SnGeSb$_{2}$Se$_{5}$ [R3m] by rev-vdW-DF2 (remark: doubtful) → DOS within ~0.2 eV of E$_{F}$ 0.105 states/eV per atom